First-principles data

At the ωB97M-V//ωB97X-D3(BJ) level, gaseous PtMe2(PMe3) (name: dimethyl(trimethylphosphine)platinum) shows a Pt 5d contribution to the hole orbital after ionisation without geometry relaxation of 44 %, a C 2p contribution to the hole orbital after ionisation without geometry relaxation of 32 %, a Pt 6s contribution to the hole orbital after ionisation without geometry relaxation of 14 % and a r_rms (ionized orbital, vertical ionization) of 1.6 Å.